Computed values

Within DFT (r2SCAN), IrSi (Pnma) (MnP-type structure, axes b < a < c, in shear on (100) along [010], other stresses relaxed) is found to have a frequency of the softest non-translational phonon mode in a small supercell under 12.2% shear strain (negative values denote imaginary modes) of 1.79 THz.